Simulation summary

When CdSnP2 chalcopyrite is calculated with MS2, the longitudinal speed of sound is 4.64 km/s, the transverse speed of sound is 2.48 km/s and the Debye temperature is 277 K. Measurements on it find a Debye temperature of 264 K (chalcopyrite). We ran BLYP on LaNi12B6 [Cmc2_1, no. 36] and found that its longitudinal speed of sound is 6.00 km/s, its transverse speed of sound is 3.20 km/s and its Debye temperature is 479 K.